Calculated properties

[r2SCAN] Ta2TeSe2 (space group #11): Drude plasma frequency = 1.60 eV, vF,rms = 2.37 ×10⁵ m/s, ρ·λ = 51.3 ×10⁻¹⁶ Ω m², lowest free-carrier plasma energy = 1.04 eV, largest principal plasma frequency = 2.26 eV, ρ0λ along the best axis = 28.7 ×10⁻¹⁶ Ω m²
[r2SCAN+rVV10] MgSb3 (space group Cmcm): Drude plasma frequency = 4.35 eV, vF,rms = 5.95 ×10⁵ m/s, ρ·λ = 17.3 ×10⁻¹⁶ Ω m², lowest free-carrier plasma energy = 2.81 eV, largest principal plasma frequency = 6.02 eV, ρ0λ along the best axis = 10.5 ×10⁻¹⁶ Ω m²
[r2SCAN] MnPd4Au3 (space group I4/mmm): Drude plasma frequency = 5.26 eV, vF,rms = 6.94 ×10⁵ m/s, ρ·λ = 14.3 ×10⁻¹⁶ Ω m², lowest free-carrier plasma energy = 5.25 eV, largest principal plasma frequency = 5.26 eV, ρ0λ along the best axis = 13.6 ×10⁻¹⁶ Ω m²
[r2SCAN] Ni3Te4 (space group C2/m): Drude plasma frequency = 4.12 eV, vF,rms = 4.92 ×10⁵ m/s, ρ·λ = 15.4 ×10⁻¹⁶ Ω m², lowest free-carrier plasma energy = 3.76 eV, largest principal plasma frequency = 4.54 eV, ρ0λ along the best axis = 13.1 ×10⁻¹⁶ Ω m²
[r2SCAN] Al4Ag4Sr (space group #87): Drude plasma frequency = 3.31 eV, vF,rms = 6.90 ×10⁵ m/s, ρ·λ = 33.5 ×10⁻¹⁶ Ω m², lowest free-carrier plasma energy = 2.81 eV, largest principal plasma frequency = 4.13 eV, ρ0λ along the best axis = 23.4 ×10⁻¹⁶ Ω m²
[r2SCAN] Ni3NbP2 (space group #6): Drude plasma frequency = 1.99 eV, vF,rms = 2.34 ×10⁵ m/s, ρ·λ = 30.5 ×10⁻¹⁶ Ω m², lowest free-carrier plasma energy = 1.75 eV, largest principal plasma frequency = 2.12 eV, ρ0λ along the best axis = 26.9 ×10⁻¹⁶ Ω m²
[r2SCAN+rVV10] BiPdLa (space group #186): Drude plasma frequency = 0.89 eV, vF,rms = 3.20 ×10⁵ m/s, ρ·λ = 229 ×10⁻¹⁶ Ω m², lowest free-carrier plasma energy = 0.71 eV, largest principal plasma frequency = 0.97 eV, ρ0λ along the best axis = 215 ×10⁻¹⁶ Ω m²
[r2SCAN] Zn11MgLa (space group #12): Drude plasma frequency = 5.16 eV, vF,rms = 8.81 ×10⁵ m/s, ρ·λ = 17.6 ×10⁻¹⁶ Ω m², lowest free-carrier plasma energy = 4.50 eV, largest principal plasma frequency = 6.23 eV, ρ0λ along the best axis = 12.6 ×10⁻¹⁶ Ω m²
[r2SCAN] Co8YCa3P8 (space group #123): Drude plasma frequency = 3.80 eV, vF,rms = 4.37 ×10⁵ m/s, ρ·λ = 15.7 ×10⁻¹⁶ Ω m², lowest free-carrier plasma energy = 3.66 eV, largest principal plasma frequency = 3.87 eV, ρ0λ along the best axis = 15.0 ×10⁻¹⁶ Ω m²
[r2SCAN] La2Au4InGa3 (space group P-4m2): Drude plasma frequency = 4.97 eV, vF,rms = 6.19 ×10⁵ m/s, ρ·λ = 13.4 ×10⁻¹⁶ Ω m², lowest free-carrier plasma energy = 4.43 eV, largest principal plasma frequency = 5.22 eV, ρ0λ along the best axis = 11.9 ×10⁻¹⁶ Ω m²
[r2SCAN] Bi7Zr10 (space group #162): Drude plasma frequency = 2.02 eV, vF,rms = 2.40 ×10⁵ m/s, ρ·λ = 32.7 ×10⁻¹⁶ Ω m², lowest free-carrier plasma energy = 1.89 eV, largest principal plasma frequency = 2.24 eV, ρ0λ along the best axis = 28.8 ×10⁻¹⁶ Ω m²
[r2SCAN] AgIrLa2Ge4 (space group #38): Drude plasma frequency = 3.46 eV, vF,rms = 5.60 ×10⁵ m/s, ρ·λ = 24.4 ×10⁻¹⁶ Ω m², lowest free-carrier plasma energy = 2.21 eV, largest principal plasma frequency = 4.04 eV, ρ0λ along the best axis = 18.8 ×10⁻¹⁶ Ω m²